Calculated properties

Formula; Symmetry; Functional; Volumetric mass density [g cm⁻³]; Average nearest-neighbour interatomic distance [Å]; Lattice parameter a [Å]; Unit cell dimension c [Å]; Average of the 6 shortest interatomic distances from the Se site [Å]
PbZnSe2; P3m1; PBEsol; 7.775; 2.785; 3.986; 20.05; 2.852